Computed values

crystal & case & theory & remark & result \\
\hline
As-site-doped GaAs (F-43m) with 6.9×10²⁰ S atoms per cm³ (3.12% of that sublattice) & periodic charge-neutral doping, pristine r2SCAN lattice constants, SOC not included & HSE06 on r²SCAN geometries & not checked against measurements; the sampled k-points may miss some valleys & height of the Fermi level above the conduction band bottom 0.765 eV \\
InGaZnO₄ (R3m) with [Lu_Zn] = 7.7×10²⁰ cm⁻³ (6.25% of all Zn sites) & crystal with separate Ga and Zn layers, neutral dopants in a periodic supercell, undoped r2SCAN lattice parameters, without SOC & LAK on r²SCAN geometries & not checked against measurements & penetration of the Fermi level into the conduction band of the impurity-free host with as many electrons in a uniform positive background 0.973 eV \\
Nb-substituted In₂O₃ (Ia-3, 6.25% of the In sublattice, dopant concentration 1.9×10²¹ cm⁻³) & neutral dopant in a periodic supercell, site coordinated by 6 O, undoped r2SCAN lattice parameters, site symmetry 2, without SOC & HSE06 on r²SCAN geometries & not checked against measurements; another form is close in energy, and other methods may prefer it; the Fermi level is uncertain & height of the Fermi level above the conduction band bottom 1.613 eV \\
β-Ga2O3 (C2/m) with Ge on 4.17% of the Ga sites (1.6×10²¹ cm⁻³) & periodic array of neutral dopants, site beside 4 O, at the undoped r2SCAN lattice, site symmetry m, no spin-orbit coupling & TASK on r²SCAN geometries & not checked against measurements; another form is close in energy, and other methods may prefer it & height of the Fermi level above the conduction band bottom 1.246 eV \\